Computed values

crystal & space group & case & method & remark & result \\
\hline
4H-SiC & P63mc & F on C's site next to Mg on Si's site, 4H polytype, charge -1, on the C site with 4 Si at 1.89 Å and the Si site with 4 C at 1.89 to 1.90 Å, atom: Mg with 1 F at 1.90 Å and 3 C at 2.06 Å, part of the defect & HSE06 ΔSCF on r²SCAN geometries & such values missed their lab check, which had only other elements; the frozen core may make Mg's shifts 10 to 20% too large & Mg 2p core-level binding energy shift relative to substitutional Mg on the Si site in charge state -2 1.20 eV \\
the reaction RhCl(CO)2* → RhCl(CO)* + CO* on Si-terminated MnP-type RhSi(011) (axes b < a < c) precovered with 12.6 Si per nm² & - & 1.58 nm² cell & harmonic transition-state theory on optB88-vdW//rev-vdW-DF2 & the same calculation in rev-vdW-DF2 missed its lab check on clean surfaces' barriers; the surface itself rearranges; an adsorbed state may be short-lived; it may split as it lands; the search may have missed a lower arrangement of the layer; only an estimate, as no saddle converged; may be too fast, as any rise to the separated fragments isn't counted & log10 of the forward rate constant in s⁻¹ at 200 °C 3.3; log10 of the forward rate constant in s⁻¹ at 300 °C 5.1; log10 of the forward rate constant in s⁻¹ at 400 °C 6.4 \\
reaction Zr(N(CH3)2)3(Cp)* → Zr(N(CH3)2)2(Cp)* + N(CH3)2* on Si-terminated ZrSi2(021) (axes c < a < b) & - & - & r²SCAN+rVV10//rev-vdW-DF2 & the same calculation in rev-vdW-DF2 missed its lab check & forward activation barrier from the adsorbed reactant 0.39 eV; transition-state energy referenced to the vapor-phase reactant -1.13 eV \\
HfC & Fm-3m & Sb on Hf's site & PBEsol on r²SCAN geometries & not checked against measurements & Sb impurity formation energy, referenced to bulk Sb and bulk Hf 6.70 eV \\